Computed values

Nb2Co7, (001) surface slab, ca. 12 Å thick; DFT-HSE06; theoretical band gap 0.00 eV
Li2MnBr5 (Cm), Cd-on-Mn substitution (CdMn), on 1 of 4 sublattice sites; PET-OMat-S (machine-learned potential); substitution energy 0.89 eV
Rb2AgNbS4, (010) surface slab, ca. 14 Å thick; DFT-HSE06; electron affinity 2.83 eV
ZnHg2In3P3S3 (Cm); DFT-r2SCAN; volume 24.8 Å³/atom
CsCl-type caesium hydride(110) surface (Pm-3m), film thickness 7.9 Å; vdW-DF-C09; ionization potential 2.50 eV
Hf4Zr3N7 (C2/m), neutral O interstitial, 42-atom cell; DFT-HSE06; density of states within about 0.4 eV of the Fermi level 0.250 states/eV per atom
Rb3KAu2Sb2 (Pm), neutral K vacancy, 32-atom cell; vdW-DF2; theoretical widest gap near the Fermi level 1.093 eV; theoretical gap between filled and empty levels 0.000 eV
Fe2Pd3Au(110) surface (P4/mmm), film thickness 3.9 Å; DFT-r2SCAN; magnetic moment 1.30 μB/atom